First-principles data

compound  functional  remark  result
Rh(111)/bixbyite-structured In2O3(110) interface  r2SCAN+rVV10 with HSE06 band edges  -  electron barrier 0.0644 eV
monoclinic Al2O3(100)/BiOBr(001) interface  r2SCAN+rVV10  -  work of separation 0.292 J/m²; shortest distance across 3.15 Å; interface dipole 0.208 eV
Si(111)/InSe(0001) [P6_3/mmc] interface  r2SCAN+rVV10  -  shortest distance across 2.34 Å
Fddd Ag2SeO4(001) on P63/mmc InGaO3(0001)  r2SCAN+rVV10 with HSE06 band edges  -  valence offset (film less substrate) 0.0423 eV; conduction offset (film less substrate) -1.22 eV
P3121 AlAsO4(0001) on P63/mmc Na3P(0001)  r2SCAN+rVV10  -  work of separation 1.60 J/m²; shortest distance across 2.25 Å; interface dipole 1.28 eV
hexagonal La(0001)/Fe3Al2Si3(001) interface  r2SCAN+rVV10  -  shortest distance across 2.64 Å; interface dipole -1.17 eV
P21/c Pd7Se2(100) on R-3m PtCoO2(0001)  r2SCAN+rVV10  -  work of separation 3.89 J/m²; shortest distance across 2.36 Å; contact potential -0.104 eV
Mo(111)/BaMg2As2(0001) interface  r2SCAN+rVV10  -  shortest distance across 2.66 Å; interface dipole 1.09 eV
Imm2 Cu2SnTe3(121) on Pmc21 ScAlN2(100) [wurtzite (11-20)]  r2SCAN+rVV10 with HSE06 band edges  this method failed a lab check: a barrier's change between two metals on one substrate  electron barrier 2.04 eV; hole barrier 2.17 eV
Hg0.125Cd0.5625Mg0.3125Se0.25Te0.75/Hg0.0625Mg0.9375Te on CdTe(110)  HSE06+SOC  -  electron barrier from the first layer into the second 1.11 eV; hole barrier from the first layer into the second 0.360 eV; computed first layer's gap 1.18 eV; computed second layer's gap 2.65 eV
In(101)/SmSF(001) interface  r2SCAN+rVV10  this method failed a lab check: work of separation  work of separation 0.490 J/m²
Immm LiC(011) on P-1 In4Sn3O12(001)  r2SCAN+rVV10 with HSE06 band edges  -  valence offset (film less substrate) 0.561 eV; conduction offset (film less substrate) 2.42 eV
SrS(100)/MgS(100) heterointerface  r2SCAN+rVV10 with HSE06 band edges  -  valence offset (film less substrate) 0.503 eV; conduction offset (film less substrate) 0.0851 eV
TaN(10-10) [P-62m]/Bi3Se4(0001) interface, fit 2  r2SCAN+rVV10  -  work of separation 2.39 J/m²; shortest distance across 2.41 Å; contact potential -0.00874 eV
MgCl2(0001)/TiO2(100) [P4_2/mnm] heterointerface  r2SCAN+rVV10 with HSE06 band edges  -  valence offset (film less substrate) -0.666 eV; conduction offset (film less substrate) 2.96 eV
Tl(0001)/Ti-terminated Ti2SnC(0001) interface  r2SCAN+rVV10  -  work of separation 2.35 J/m²; work of adhesion (at most twice the metal's surface energy) 0.938 J/m²; contact angle 0 degrees; spacing 2.42 Å